Calculated properties

HfZrTi2O8 (C222) (+2% biaxial strain in the (100) plane, other dimensions held) was studied in vdW-DF, where its E_strain equals 11.40 meV per atom and its average in-plane stress (tensile positive) equals 6.482 GPa.

Within PBE+D3(BJ), tetragonal lanthanum ditelluride (P4/nmm, No. 129) is found to have a computed band gap of 0.00 eV.